r2SCAN+U run on BaCo(PO4)F (space group P212121) (remark: without scattering by spins) finished: κ_ph,a (300 K, r2SCAN+U BTE) = 1.63 W/(m K), lattice thermal conductivity along the b axis at 300 K (BTE, r2SCAN+U) = 1.93 W/(m K), lattice thermal conductivity along the c axis at 300 K (BTE, r2SCAN+U) = 1.62 W/(m K), largest principal value of the r2SCAN+U BTE lattice thermal conductivity tensor at 300 K = 1.93 W/(m K), average κ_L at 300 K without isotope scattering (r2SCAN+U, phonon BTE) = 1.73 W/(m K)
r2SCAN, of the electrons alone, at long wavelengths run on SrZn2O3 (space group Cmc2_1, orthorhombic) finished: birefringence magnitude = 0.022, refractive index = 1.943
r2SCAN run on Cu2B2Se3S (space group C2) finished: E_form = -0.24 eV atom⁻¹
r2SCAN run on AcAg4Tl (space group F-43m, cubic) finished: bulk modulus B_0 = 73 GPa
r2SCAN run on (011)-oriented Ag2ZnSiSe4 surface (space group Pc, monoclinic) finished: specific surface energy = 0.24 J/m2
r2SCAN+rVV10 run on Ag3GeTe4 (space group Pm-3m, cubic) finished: V/N = 24.6 Å³ per atom
r2SCAN+rVV10 run on Sc5Sb3Te2 (space group Immm, orthorhombic) finished: crystallographic density D_x = 5.57 g/cm^3, E_hull (compound itself excluded from the hull) = 30 meV atom⁻¹, cohesive energy (E_coh) = 4.68 eV atom⁻¹, D(E_F) = 0.42 per eV per atom
Meep, on r2SCAN run on NdCu4Hg (space group F-43m, cubic) finished: WGP extinction ratio at 365 nm = 23.2 dB, TM transmittance of the wire-grid polarizer at 365 nm = 66 %
the Boltzmann equation for a metal (on r2SCAN's electron-phonon coupling, with PBEsol's spin-orbit correction) run on Sc2HfN3 (space group P-3m1, trigonal) finished: conduction-electron mean free path at 300 K calculated with r2SCAN plus any correction for spin-orbit interaction = 11.7 nm, phonon-limited electrical resistivity at 300 K = 13.26 micro-ohm cm, r2SCAN resistivity of a square wire of width 8 nm at 300 K, including any spin-orbit correction = 28.8 micro-ohm cm, r2SCAN Drude scattering time τ of electrons at 300 K, including any SOC correction = 12.9 fs, resistivity along the most resistive direction divided by that along the least resistive (r²SCAN, any spin-orbit correction included) = 1.38, ρ_ph(300 K) along the best-conducting direction (r2SCAN, SOC-corrected where applicable) = 12.04 micro-ohm cm
r2SCAN+rVV10 run on PbMg(CO3)2 (space group R-3) finished: net spin moment = 0.00 μ_B/atom
strained cells' levels (r2SCAN, without spin-orbit coupling) run on CuMgAuSiTe4 (space group I-4, tetragonal) finished: deformation potential E_def of the valence band = 1.6 eV
r2SCAN, quasi-harmonic to first order run on HfZr4C4 (space group P-1, triclinic) finished: average linear CTE at 300 K (r2SCAN) = 5.3 ×10⁻⁶ K⁻¹, linear thermal expansivity α averaged from 300 K to 1000 K using the r2SCAN meta-GGA = 6.3 ×10⁻⁶ K⁻¹, r2SCAN-calculated mean Grüneisen constant at 300 K = 1.32, thermal pressure coefficient αK_T at 300 K calculated with r²SCAN = 2.97 MPa/K
r2SCAN run on (111)-oriented MoIr7 surface (space group Fm-3m, cubic) finished: specific surface energy = 2.54 J/m2
r2SCAN+rVV10 run on Ba3Ga4 (space group Immm, orthorhombic) finished: crystallographic density D_x = 5.12 g/cm^3, E_hull (compound itself excluded from the hull) = 32 meV atom⁻¹, cohesive energy (E_coh) = 3.19 eV atom⁻¹, D(E_F) = 0.83 per eV per atom
r2SCAN run on (10-11)-oriented PrRh6Ge4 surface (space group P-6m2, hexagonal) finished: specific surface energy = 1.77 J/m2
r2SCAN+rVV10 run on Na5Nd4Si4O16F (space group I-4, tetragonal) (remark: 4f levels left out) finished: calculated minimum vertical gap between the valence and conduction bands = 5.37 eV
r2SCAN run on chalcopyrite ZnSnP2 (space group I-42d), (001) surface (remark: may be polar) finished: specific surface energy = 1.06 J/m2
r2SCAN run on Cs2MnS2 (space group Ibam, orthorhombic) finished: E_form = -1.34 eV atom⁻¹
G0W0 with the Wannier-Mott model (from r2SCAN) run on Cd2ZnS3 (space group Cmc2_1, orthorhombic) (remark: with the binding by the Wannier-Mott model) finished: calculated optical gap E_opt from G_0W_0 plus the Bethe-Salpeter equation = 2.66 eV, lowest G₀W₀-BSE excitation energy at Q = 0 = 2.66 eV
r2SCAN run on Fe4Co3 (space group R-3m, rhombohedral) finished: crystallographic density D_x = 8.33 g/cm^3, E_hull (compound itself excluded from the hull) = 89 meV atom⁻¹, cohesive energy (E_coh) = 4.80 eV atom⁻¹, D(E_F) = 0.47 per eV per atom
r2SCAN+rVV10 run on SrGa2As2 (space group P21/c) finished: E_form = -0.76 eV atom⁻¹
derived from displacements and Berry phases for the dielectric response (r2SCAN+U) run on Ni2Mn3O8 (space group C2/m, monoclinic) finished: lowest IR-active phonon frequency = 212 cm^-1
r2SCAN run on V4Ga2N (space group I4_1/amd, tetragonal) finished: current spin polarization (I_maj − I_min)/(I_maj + I_min) = -4 %, ω_p,min over all directions = 1.49 eV, maximum directional plasma frequency ω_p,max = 2.20 eV, resistivity scaling figure of merit ρ_0 × λ = 28.3 10⁻¹⁶ Ω m², (ρλ)_min (best transport axis) = 23.4 10⁻¹⁶ Ω m², ρ_0λ along the worst transport axis = 49.1 10⁻¹⁶ Ω m²
r2SCAN run on NaRuO4 (space group I41/a) finished: shear elastic modulus = 18 GPa, Young's modulus = 45 GPa